{"formula": "SrIn4Ge2", "sg": "Cmmm, #65", "xc": "r2SCAN", "real permittivity ε′ at 633 nm": -17, "ε2 at 633 nm": 27}